First-principles data

Q: What does derived from G0W0 with the Wannier-Mott model (from r2SCAN) give for Al3AsP2 in Cmc21?
A: The theoretical abs(Eg,opt − 3.9 eV) is 1.01 eV.

Task: estimate the derived from G0W0 with the Bethe-Salpeter equation (from r2SCAN) result for Ba₃Se₂Cl₂ in No. 166.
Answer: theoretical abs(Eg,opt − 3.9 eV) 0.11 eV